{"compound": "amorphous Ge0.2As0.5Te0.3", "method": "r2SCAN with HSE06's shift", "remark": "a learned potential made the glass; this method failed a lab check: Tauc gap, between like materials", "calculated optical gap E_opt from Tauc extrapolation [eV]": 0.631}
{"compound": "amorphous GeO2-TiO2-HfO2-TeO2 (22 mol% TiO2, 10 mol% HfO2 and 6 mol% TeO2, balance GeO2)", "method": "r2SCAN+rVV10", "remark": "a learned potential made the glass", "volumetric mass density [g/cc]": 4.397, "Young's modulus [GPa]": 56.7, "avg. CN of cations": 4.42, "mean nearest-neighbour bond distance [Å]": 1.831, "energy of formation ΔE_f [eV atom⁻¹]": -2.20}
{"compound": "amorphous MgO/Al2O3-doped SiO2 (15.6 mol% MgO and 4.2 mol% Al2O3)", "method": "r²SCAN", "remark": "a learned potential made the glass", "zero-frequency dielectric constant": 4.81}
{"compound": "amorphous Hf82Mg10Ti8 oxide", "method": "r2SCAN+rVV10", "remark": "a learned potential made the glass", "volumetric mass density [g/cc]": 8.734, "Young's modulus [GPa]": 145, "avg. CN of cations": 6.24, "mean nearest-neighbour bond distance [Å]": 2.087, "energy of formation ΔE_f [eV atom⁻¹]": -3.65}